Within r2SCAN meta-GGA, Sr5Ga2N4 (Cmce) is found to have an EFG V$_{zz}$ (Ga) of 13.7 ×10²¹ V/m², an asymmetry parameter of the electric field gradient at Ga of 0.54, an unsigned quadrupole coupling constant (QCC) of Ga of 56.6 MHz and a highest-frequency Ga NQR line of 29.6 MHz. Within r2SCAN meta-GGA, Y$_{10}$Si$_6$B (P$\bar{3}$1m) is found to have an EFG V$_{zz}$ (B) of -0.11 ×10²¹ V/m², an asymmetry parameter of the electric field gradient at B of 0.00, an unsigned quadrupole coupling constant (QCC) of B of 0.110 MHz and a highest-frequency B NQR line of 0.055 MHz. Within r2SCAN meta-GGA, ZnAuF$_6$ (R$\bar{3}$) is found to have an EFG V$_{zz}$ (Au) of -22.9 ×10²¹ V/m² and an asymmetry parameter of the electric field gradient at Au of 0.04. Within r2SCAN meta-GGA, Pd5AuZn6 (Cmmm) is found to have an EFG V$_{zz}$ (Au) of 15.2 ×10²¹ V/m², an asymmetry parameter of the electric field gradient at Au of 0.01, an unsigned quadrupole coupling constant (QCC) of Au of 201 MHz and a highest-frequency Au NQR line of 101 MHz. Within r2SCAN meta-GGA, MgNi$_2$Ir (Cmmm) is found to have an EFG V$_{zz}$ (Ir) of 1.32 ×10²¹ V/m², an asymmetry parameter of the electric field gradient at Ir of 0.71, an unsigned quadrupole coupling constant (QCC) of Ir of 26.0 MHz and a highest-frequency Ir NQR line of 14.1 MHz. Within r2SCAN meta-GGA, La$_2$Pt$_4$AuSn$_3$ (P$\bar{4}$m2) is found to have an EFG V$_{zz}$ (Au) of 12.0 ×10²¹ V/m² and an asymmetry parameter of the electric field gradient at Au of 0.00. Ca8Mg2Ga (C2/m) was studied in r2SCAN meta-GGA, where its EFG V$_{zz}$ (Mg) equals -0.25 ×10²¹ V/m², its asymmetry parameter of the electric field gradient at Mg equals 0.04, its unsigned quadrupole coupling constant (QCC) of Mg equals 1.19 MHz, its highest-frequency Mg NQR line equals 0.356 MHz and its asymmetry parameter of the electric field gradient at Ga equals 0.46. AuGeSb (C2) was studied in r2SCAN+rVV10, where its EFG V$_{zz}$ (Au) equals 39.4 ×10²¹ V/m², its asymmetry parameter of the electric field gradient at Au equals 0.08, its unsigned quadrupole coupling constant (QCC) of Au equals 521 MHz and its highest-frequency Au NQR line equals 261 MHz. Within r2SCAN+rVV10, CsBiHgBr$_6$ (P312) is found to have an EFG V$_{zz}$ (Hg) of -1.19 ×10²¹ V/m², an asymmetry parameter of the electric field gradient at Hg of 0.00, an unsigned quadrupole coupling constant (QCC) of Hg of 11.1 MHz and a highest-frequency Hg NQR line of 5.56 MHz. Mg$_2$Ir$_2$PdZn$_5$ (P4/mbm) was studied in r2SCAN meta-GGA, where its EFG V$_{zz}$ (Ir) equals -9.37 ×10²¹ V/m² and its asymmetry parameter of the electric field gradient at Ir equals 0.43. Ag4Au2In (C2/m) was studied in r2SCAN meta-GGA, where its EFG V$_{zz}$ (Au) equals 19.4 ×10²¹ V/m², its asymmetry parameter of the electric field gradient at Au equals 0.11, its unsigned quadrupole coupling constant (QCC) of Au equals 256 MHz and its highest-frequency Au NQR line equals 128 MHz. Within r2SCAN meta-GGA, Nb$_{12}$IrPt$_3$ (Pmmm) is found to have an EFG V$_{zz}$ (Ir) of 0.39 ×10²¹ V/m², an asymmetry parameter of the electric field gradient at Ir of 0.44, an unsigned quadrupole coupling constant (QCC) of Ir of 7.78 MHz and a highest-frequency Ir NQR line of 4.02 MHz. CaLaAu$_2$Sb$_2$ (P6$_3$/mmc) was studied in r2SCAN+rVV10, where its EFG V$_{zz}$ (Au) equals 17.8 ×10²¹ V/m², its asymmetry parameter of the electric field gradient at Au equals 0.00, its unsigned quadrupole coupling constant (QCC) of Au equals 235 MHz and its highest-frequency Au NQR line equals 117 MHz. FrAuUSe$_3$ (Cmcm) was studied in r2SCAN+rVV10, where its EFG V$_{zz}$ (Au) equals -9.64 ×10²¹ V/m², its asymmetry parameter of the electric field gradient at Au equals 0.02, its unsigned quadrupole coupling constant (QCC) of Au equals 128 MHz and its highest-frequency Au NQR line equals 63.8 MHz. Within r2SCAN meta-GGA, CsAuF$_6$ (R$\bar{3}$) is found to have an EFG V$_{zz}$ (Au) of 0.49 ×10²¹ V/m² and an asymmetry parameter of the electric field gradient at Au of 0.00. Within r2SCAN meta-GGA, MgRhIr$_2$B (P4/mmm) is found to have an EFG V$_{zz}$ (Ir) of -21.9 ×10²¹ V/m², an asymmetry parameter of the electric field gradient at Ir of 0.43, an unsigned quadrupole coupling constant (QCC) of Ir of 431 MHz and a highest-frequency Ir NQR line of 222 MHz. AuIn$_6$Ge$_2$ (P$\bar{6}$2m) was studied in r2SCAN meta-GGA, where its EFG V$_{zz}$ (Au) equals 3.28 ×10²¹ V/m², its asymmetry parameter of the electric field gradient at Au equals 0.00, its unsigned quadrupole coupling constant (QCC) of Au equals 43.4 MHz and its highest-frequency Au NQR line equals 21.7 MHz. Ni$_2$PtTe$_6$ (C2/m) was studied in r2SCAN+rVV10, where its EFG V$_{zz}$ (Pt) equals 7.50 ×10²¹ V/m² and its asymmetry parameter of the electric field gradient at Pt equals 0.43. Fe$_2$CoPt$_2$ (C2/m) was studied in r2SCAN meta-GGA, where its EFG V$_{zz}$ (Pt) equals -4.64 ×10²¹ V/m² and its asymmetry parameter of the electric field gradient at Pt equals 0.53. Within r2SCAN meta-GGA, CaLa2Pt2 (P4/mbm) is found to have an EFG V$_{zz}$ (Pt) of 5.04 ×10²¹ V/m² and an asymmetry parameter of the electric field gradient at Pt of 0.77. Y$_3$IrGe$_3$ (C2/m) was studied in r2SCAN meta-GGA, where its EFG V$_{zz}$ (Ir) equals 22.0 ×10²¹ V/m², its asymmetry parameter of the electric field gradient at Ir equals 0.36, its unsigned quadrupole coupling constant (QCC) of Ir equals 434 MHz and its highest-frequency Ir NQR line equals 222 MHz. Within r2SCAN meta-GGA, NiRh$_2$Ir$_2$ (Immm) is found to have an EFG V$_{zz}$ (Ir) of -6.73 ×10²¹ V/m², an asymmetry parameter of the electric field gradient at Ir of 0.51, an unsigned quadrupole coupling constant (QCC) of Ir of 133 MHz and a highest-frequency Ir NQR line of 69.2 MHz. Ca$_3$Ir$_4$Sn$_4$ (I$\bar{4}$3m) was studied in r2SCAN meta-GGA, where its EFG V$_{zz}$ (Ir) equals -7.22 ×10²¹ V/m² and its asymmetry parameter of the electric field gradient at Ir equals 0.00. Within r2SCAN meta-GGA, BaIrCuAl5 (Imm2) is found to have an EFG V$_{zz}$ (Ir) of -4.02 ×10²¹ V/m² and an asymmetry parameter of the electric field gradient at Ir of 0.47.